We ran r²SCAN+rVV10 on Hf(10-10) (P6_3/mmc) deposited on LiOH(001) (P4/nmm) and found that its shortest distance across is 1.95 Å and its interface dipole is 3.33 eV.